Calculated properties

When a Si–Cl defect pair (Si_Al–Cl_O) in α-Al2O3 (space group R-3c, No. 167) (C1-symmetric defect with net charge 0) is calculated with HSE06 at r2SCAN's lattice, the mean Si–O distance (defect Si to 3 O neighbours) is 1.721 angstrom.